Computed values

formula	space group	functional	real permittivity ε′ at 633 nm	imaginary part of the dielectric constant at a wavelength of 633 nm
Ca2Pt3Zn	R-3m, rhombohedral	DFT (r2SCAN)	-0.16	17
C2IrTa4	Cmcm, orthorhombic	DFT (r2SCAN)	2.1	21
Heusler Co2MnSi	Fm-3m	DFT (r2SCAN)	11	9.4
BiMg2Pd	Pmma, orthorhombic	DFT (r2SCAN)	-9.7	11
PScSe	P4/nmm, tetragonal	DFT (r2SCAN)	3.4	11
CaCuSi	I41md, tetragonal	DFT (r2SCAN)	-7.4	15
CuMgPdRh	F-43m, cubic	DFT (r2SCAN)	-6.5	23
BaBi2Ga2	I4/mmm, tetragonal	r2SCAN+rVV10	11	14